DFT results

Hf2ZrSiC4 (space group P3m1), B substituting for Si, 1 in 4 by PBEsol -> substitution energy 2.14 eV
Ag$_2$MgGeS$_4$ (space group Pmn2$_1$), substitutional Si on the Ge site, 1/4 substitution by PBEsol -> substitution energy -0.97 eV